DLPNO-CCSD(T)/CBS//B3LYP-D4 plus ωB97M-V/SMD solvation predicts that the aqueous-phase hydrolysis of the Si-O linkage by water in the Si(OSiH3)2(OH)-OSiH3 cluster representing SiO2 (microsolvated by 3 additional waters, in pure water, associative channel) (remark: this method missed its lab check) has a Gibbs energy barrier at 25 °C (largest rise from the reactants or any minimum reached first) of 94.1 kJ/mol and a log10 of the Eyring rate per bond in s⁻¹ (25 °C, in pure water) of -3.7. ωB97M-V/SMD//B3LYP-D4 gives Si–Si bond cleavage in the SiGe cluster model SiH2(OH)-Si(SiH3)2GeH3 by OH⁻ in aqueous solution (1 M etchant, 3 more waters treated explicitly, associative channel) (remark: this method missed its lab check) a Gibbs energy barrier at 25 °C (largest rise from the reactants or any minimum reached first) of 55.4 kJ/mol, a log10 of the Eyring rate per bond in s⁻¹ (25 °C, 1 mol/L of etchant) of 3.1 and a log10 of the second-order Eyring rate constant per bond in L mol⁻¹ s⁻¹ (25 °C, dilute limit) of 5.4. LC-ωPBE-D3(BJ)/SMD//B3LYP-D4 predicts that the aqueous cleavage of the Si-Si bond of SiH3-SiH3 (a cluster model of silicon) by F⁻ (1 M etchant, 3 more waters treated explicitly, associative channel) (remark: this method missed its lab check) has a Gibbs energy barrier at 25 °C (largest rise from the reactants or any minimum reached first) of 111.0 kJ/mol and a log10 of the Eyring rate per bond in s⁻¹ (25 °C, 1 mol/L of etchant) of -6.6. ωB97M-V/SMD//B3LYP-D4 predicts that the aqueous cleavage of the Si-H bond of Si(OH)F2-H by OH⁻ (3 further explicit waters, etchant at 1 mol/L, an alternative to the lowest path found, associative path) (remark: this method missed its lab check) has a Gibbs energy barrier at 25 °C (largest rise from the reactants or any minimum reached first) of 93.2 kJ/mol. ωB97M-V/SMD//B3LYP-D4 gives the aqueous cleavage of the Si-O bond of Si(OH)3-OAs(OH)2 (a cluster model of arsenic-doped oxide) by HF with H3O⁺ (3 further explicit waters, etchant at 1 mol/L, its parts already together, associative path) (remark: this method missed its lab check) a Gibbs energy barrier at 25 °C (largest rise from the reactants or any minimum reached first) of 50.6 kJ/mol and a log10 of the Eyring rate per bond in s⁻¹ (25 °C, 1 mol/L of preassociated etchant) of 3.9. r2SCAN-D4/SMD//B3LYP-D4 predicts that HF2⁻-mediated Si–N bond breaking in the Si(NHSiH3)2(NH2)-NH2 cluster model of silicon nitride in water (microsolvated by 3 extra waters, 1 mol/L etchant, associative route, not the most favorable path found) (remark: this method missed its lab check; ωB97M-V's Si-N barriers are far below those from measured etch rates) has a Gibbs energy barrier at 25 °C (largest rise from the reactants or any minimum reached first) of 30.5 kJ/mol. ωB97M-V/C-PCM//B3LYP-D4 gives neutral hydrolysis of the Si–C bond of the SiC or SiCO model cluster SiF3-CH2SiH3 in water (+3 explicit H2O, pure H2O, associative, not the lowest path found) (remark: this method missed its lab check) a Gibbs energy barrier at 25 °C (largest rise from the reactants or any minimum reached first) of 159.1 kJ/mol. LC-ωPBE-D3(BJ)/SMD//B3LYP-D4 gives OH⁻-induced Si–H bond rupture in Si(SiH3)F2-H (a molecular model of silicon) in aqueous media (microsolvated by 3 extra waters, 1 mol/L etchant, associative route, not the most favorable path found) (remark: this method missed its lab check; rough, as a constrained structure stands in for a saddle) a Gibbs energy barrier at 25 °C (largest rise from the reactants or any minimum reached first) of 79.3 kJ/mol.